Computed values

Task: estimate the PBEsol on HSE06 geometries result for an indium–calcium defect pair (InGa–CaGa) in wurtzite GaN in P63mc (charge 0, spin 1/2, about C1 symmetry, nucleus: Ga with 4 N at 1.92 to 1.98 Å, 1.98 Å from the atom with the most spin).
Answer: quadrupole coupling eQVzz/h of ⁶⁹Ga 16.9 MHz and net spin on the atom (in its Voronoi cell) 0.000 electrons